Simulation summary

Calculations on orthorhombic PbCO3 (Pmmn, No. 59) (at 4 GPa) with r²SCAN+rVV10 yield a lattice constant a of 4.919 Å, a lattice constant b of 5.194 Å, a lattice constant c of 4.474 Å, a density of 7.764 g/cm³, a mean distance to the nearest neighbour of 1.555 Å and a shortest distance from C to its first shell of neighbours of 1.286 Å. In experiments on PbCO3 (cerussite, Pnma) at ambient pressure, the density is 6.5 g/cm³ (specific gravity).
With MACE-MPA-0 (machine-learned potential), we obtain for Ta6W5Co (Immm) a lowest optical phonon at the zone centre (negative if imaginary) of 103.4 cm⁻¹.
Calculations on orthorhombic ZrZnPbAl (Pmmm, No. 47) with HSE06 hybrid DFT yield a density of states within about 0.2 eV of the Fermi level of 0.355 states/eV per atom.
With PET-OMat-S (machine-learned potential), we obtain for tetragonal CaAgBi (P4/nmm, No. 129) a lowest optical phonon at the zone centre (negative if imaginary) of 38.98 cm⁻¹.
Calculations on tetragonal Ti3Ru2Fe (P4/mmm, No. 123) (at 3 GPa) with r2SCAN meta-GGA yield a change in volume of -1.315 %.
With HSE06 hybrid DFT, we obtain for orthorhombic BeHg2Te3 (Cmc21, No. 36) a computed band gap of 1.18 eV.
With r²SCAN+D3(BJ), we obtain for SiSb (R3m) a density of 4.407 g/cm³, a mean distance to the nearest neighbour of 2.466 Å, a lattice constant a of 3.977 Å, a lattice constant c of 24.73 Å and a mean distance from the Sb site to its 3 nearest neighbours of 2.593 Å.
Calculations on Ti3Cr2C2N3 (I4mm) with DFT (PBEsol) yield a lattice constant a of 2.948 Å, a lattice constant c of 20.89 Å, a density of 5.737 g/cm³, a mean distance to the nearest neighbour of 2.055 Å, a shortest distance from Ti to its first shell of neighbours of 2.064 Å and a longest distance from Ti to its first shell of neighbours of 2.155 Å.
Calculations on monoclinic BaCaFeN2 (C2/m, No. 12) with DFT (PBEsol) yield a volume of 18.7 Å³ per atom.
Calculations on hexagonal ordered Mg0.5Zn0.5Se (P-6m2, No. 187) with PET-MAD-S 1.6+D3(BJ) (machine-learned potential) yield a lowest optical phonon at the zone centre (negative if imaginary) of -96.92 cm⁻¹.
With DFT-LDA, we obtain for rhombohedral MgCdZn2O4 (R3m, No. 160) a volume of 12.4 Å³ per atom.
Calculations on trigonal NbSnS2Se2 (P-3m1, No. 164) with rVV10 yield a lowest optical phonon at the zone centre (negative if imaginary) of 30.24 cm⁻¹.